Simulation summary

Task: estimate the rev-vdW-DF2//r2SCAN+rVV10 result for the reaction Pb* + 2 F* → Pb vacancy + PbF2(g) at a top Pb atom (originally bonded to 7 F) on β-PbF₂(111) slab (1.35 nm² cell) (remark: not checked against measurements; the vacancy's form may be peculiar to r2SCAN+rVV10).
Answer: energy change on desorption of the etch product 3.33 eV

Q: What does HSE06-D3(BJ)//r2SCAN+rVV10 give for the reaction Ga(acnac)* + 2 F* → Ga vacancy + GaF2(acnac)(g) (acnac = 4-iminopent-2-en-2-olate) at a top Ga atom (originally bonded to 3 F and 2 O) on fluorine-passivated β-Ga₂O₃(010) with 11.6 fluorine atoms per nm² (1.37 nm² cell) (remark: not checked against measurements; the surface is metastable, as it has a lower form)?
A: The energy change on desorption of the etch product is 4.61 eV.

Task: estimate the rev-vdW-DF2//r2SCAN+rVV10 result for the reaction Al(acac)* + 2 F* → Al vacancy + AlF2(acac)(g) at a top Al atom (originally bonded to 3 F and 3 O) on fluorinated α-Al2O3(0001), with 10.2 F per nm² (in a rebuilt form of the surface, 1.37 nm² cell) (remark: not checked against measurements; the starting site has a lower form; the surface has many rebuilt forms, and lower ones may exist).
Answer: energy change on desorption of the etch product 4.45 eV

Q: What does r2SCAN+rVV10 give for the reaction Hf(SCH3)* + 3 Cl* → Hf vacancy + HfCl3(SCH3)(g) at a top Hf atom (originally bonded to 4 O and 3 Cl) on Cl-covered monoclinic HfO₂(-111), 9.2 Cl atoms/nm² (1.31 nm² cell) (remark: not checked against measurements; includes the strain of a crowded layer; may include a rearrangement of the surface)?
A: The energy change on desorption of the etch product is 2.07 eV.